First-principles data

VCrPt4 (space group Pmmm), +1.5% uniaxial strain along [010] by r2SCAN meta-GGA (remark: doubtful) -> density of states within about 0.2 eV of the Fermi energy 0.757 states/eV per atom, spin polarisation in the vicinity of the Fermi level 23.00 %, max. atomic spin moment ms 2.880 μB, strain energy per atom 1.836 meV per atom, uniaxial stress (+ tensile, − compressive) 2.752 GPa
Y2CrN (space group R-3m), +3% biaxial strain in the (0001) plane by rSCAN -> density of states within about 0.2 eV of the Fermi energy 0.498 states/eV per atom, average band velocity magnitude at EF 3.198 10⁵ m/s, spin polarisation in the vicinity of the Fermi level 12.83 %, max. atomic spin moment ms 3.993 μB, strain energy per atom 19.53 meV per atom, mean in-plane normal stress in the tension-positive convention 4.993 GPa
CrB-type YSi, +3% biaxial strain in the (100) plane, other dimensions held by WC -> density of states within about 0.2 eV of the Fermi energy 0.589 states/eV per atom, average band velocity magnitude at EF 4.072 10⁵ m/s
FeZn (space group Pm-3m) by mTASK -> density of states within about 0.2 eV of the Fermi energy 0.440 states/eV per atom, average band velocity magnitude at EF 6.456 10⁵ m/s, spin polarisation in the vicinity of the Fermi level -49.47 %, max. atomic spin moment ms 3.038 μB